Simulation summary

ωB97X-D3(BJ) predicts that gaseous HSCH2CH2SH (name: 1,2-ethanedithiol) has a C-S bond length of 1.809 Å, a S-H bond length of 1.338 Å, a C-H bond length of 1.093 Å and a C-C distance of 1.523 Å.